{"compound": "Na2NiZnO4", "space_group": "P2/m, #10", "system": "uniaxially strained by -2.4% along [100]", "method": "AM05", "density of states within about 0.2 eV of the Fermi level [states/eV per atom]": 0.433}